Simulation summary

We ran r²SCAN on an O atom (bonded to 1 In, 1 Ga and 1 Zn; 3.47 Å from the defect) at an O vacancy (charge +2; the missing O was bonded to 2 In, 1 Ga and 1 Zn; nearest metals Zn at 2.0 Å, Ga at 2.4 Å, In at 2.4 Å, In at 2.4 Å and Zn at 3.2 Å) in a-In–Ga–Zn–O with cation ratio In:Ga:Zn = 2:1:2 (remark: such values missed their lab check; a learned potential made the glass; includes a lasting rearrangement of the glass) and found that its ¹⁷O C_Q is 4.57 MHz and its asymmetry η_Q of the quadrupole coupling tensor is 0.27.

When an O atom (bonded to 3 Ga; 3.78 Å from the defect) at interstitial H (charge +1; as a hydroxyl; nearest metals Ga at 2.4 Å, Ga at 2.5 Å, Ga at 3.0 Å, Ga at 3.3 Å and Ga at 3.4 Å) in amorphous Ga2O3 is calculated with r²SCAN (remark: such values missed their lab check; a learned potential made the glass), the ¹⁷O C_Q is 4.50 MHz and the asymmetry η_Q of the quadrupole coupling tensor is 0.64.

When an O atom (bonded to 4 In; 3.64 Å from the defect) at an O vacancy holding one H (charge +1; as H on metal; the missing O was bonded to 2 In and 2 Zn; nearest metals Zn at 1.7 Å, In at 2.5 Å, In at 2.7 Å, Zn at 2.8 Å and Ga at 3.1 Å) in amorphous In-Ga-Zn oxide (In:Ga:Zn = 5:1:3) is calculated with HSE06 on r2SCAN geometries (remark: such values missed their lab check; a learned potential made the glass; includes a lasting rearrangement of the glass; the sign means little, as η is near 1), the ¹⁷O C_Q is 1.25 MHz.

We ran r²SCAN on an O atom (bonded to 2 Ga and 1 Zn; 3.55 Å from the defect) at an O vacancy (charge +2; the missing O was bonded to 3 Ga; nearest metals Ga at 2.0 Å, Ga at 2.2 Å, Ga at 2.4 Å, Zn at 3.1 Å and Ga at 3.1 Å) in amorphous GaZnO_x (Ga/Zn = 2/1) (remark: such values missed their lab check; a learned potential made the glass) and found that its ¹⁷O C_Q is 6.03 MHz and its asymmetry η_Q of the quadrupole coupling tensor is 0.68.

When an O atom (bonded to 1 In, 1 Ga and 1 Zn at 1.82 to 2.10 Å) (the higher in coupling of 2 such) in InGaZnO4 (amorphous) (quenched sample no. 5, free of defects) is calculated with LAK on r2SCAN geometries (remark: such values missed their lab check; a learned potential made the glass), the ¹⁷O C_Q is 5.50 MHz.

When an O atom (bonded to 3 In and 1 Zn; 3.18 Å from the defect) at interstitial H (charge -1; as a hydroxyl; nearest metals Zn at 2.5 Å, In at 2.8 Å, In at 2.8 Å, Ga at 3.0 Å and Ga at 3.1 Å) in a-In–Ga–Zn–O with cation ratio In:Ga:Zn = 4:1:1 is calculated with r²SCAN (remark: such values missed their lab check; a learned potential made the glass; it may ionize in a larger cell; metals trap two of the electrons, and in HSE06 such forms are almost never as stable as charge +1), the ¹⁷O C_Q is -1.83 MHz and the asymmetry η_Q of the quadrupole coupling tensor is 0.66.

When an O atom (bonded to 2 In and 1 Zn; 3.51 Å from the defect) at an O vacancy (charge +2; the missing O was bonded to 4 In; nearest metals In at 2.4 Å, In at 2.4 Å, In at 2.5 Å, In at 2.7 Å and Zn at 3.0 Å) in amorphous In-Zn oxide (In:Zn = 1:2) is calculated with LAK on r2SCAN geometries (remark: such values missed their lab check; a learned potential made the glass; the structure isn't a minimum in HSE06), the ¹⁷O C_Q is 3.08 MHz.

When an O atom (bonded to 3 In and 1 Zn; 3.63 Å from the defect) at an O vacancy holding one H (charge +1; as H on metal; the missing O was bonded to 1 In and 3 Zn; nearest metals Zn at 2.0 Å, In at 2.1 Å, Zn at 2.4 Å, Zn at 2.5 Å and Zn at 3.4 Å) in amorphous In-Ga-Zn oxide (In:Ga:Zn = 3:1:2) is calculated with LAK on r2SCAN geometries (remark: such values missed their lab check; a learned potential made the glass), the ¹⁷O C_Q is 1.14 MHz.